transition-state theory on rev-vdW-DF2//r2SCAN+rVV10 gives the reaction AsH3(g) → AsH2* + H* (dissociative adsorption) at the two atoms of one dimer (bare Si and bare Si) on clean Si(001)-(2×1) with one subsurface Ge atom just below the reaction site (A = 2.36 nm² per surface cell) (remark: r2SCAN+rVV10 missed its lab check on barriers) a common logarithm of the rate constant in s⁻¹ for the adsorbed reactant to cross the barrier at 800 °C of 10.3 and a common logarithm of the rate constant in s⁻¹ for the adsorbed reactant to cross the barrier at 1000 °C of 10.7. transition-state theory on r2SCAN+rVV10 gives the etch step (*O)3Si(NH2) + HF(g) + H2O(g) → (*O)3SiF + H2O(g) + NH3(g) (HF replacing NH2, with H2O as the proton's relay) on α-cristobalite SiO2(101) surface with 4.9 single silanols/nm² (simulation cell of 1.63 nm²) (remark: this method missed its lab check on barriers; the products lie above the transition state) a log10 of the rate constant in s⁻¹ for passage from the adsorbed state through the TS at 25 °C of 3.3, a log10 of the rate constant in s⁻¹ for passage from the adsorbed state through the TS at 250 °C of 6.7 and a log10 of the rate constant in s⁻¹ for passage from the adsorbed state through the TS at 600 °C of 8.4. transition-state theory on RPBE//r2SCAN+rVV10 predicts that the reaction PH2* → PH* + H* (decomposition of an adsorbed fragment; the group's H moves to a surface Si atom that is three or more bonds from its site, and its P atom bonds to a surface Si atom that is bonded to its site) at neighbouring atoms of two dimers in one row (Si-PH2 and Si-H) on clean Si(001)-(2×1) apart from the reaction site (A = 2.36 nm² per surface cell) (remark: r2SCAN+rVV10 missed its lab check on barriers; a state with two lone dangling bonds may have a lower, spin-polarized form; the reference surface isn't in its lowest form) has a lg(k/s⁻¹) at 400 °C of 7.1, a lg(k/s⁻¹) at 600 °C of 8.2, a lg(k/s⁻¹) at 800 °C of 8.9 and a lg(k/s⁻¹) at 1000 °C of 9.4. transition-state theory on r2SCAN+rVV10 predicts that the reaction N-H* + SiH2I2 → N-SiHI2* + H2 (first ligand exchange) on β-Si3N4(0001) with 6.0 NH2 and 6.0 NH per nm² (1.50 nm² cell) (remark: this method missed its lab check on barriers) has a lg(k/s⁻¹) for passage over the barrier from the adsorbed state at 300 °C of 1.3 and a lg(k/s⁻¹) for passage over the barrier from the adsorbed state at 400 °C of 3.0.